{"formula": "SnSrTeO6", "sg": "P312, no. 149", "xc": "HSE06", "effective mass of electrons [m0]": 0.42}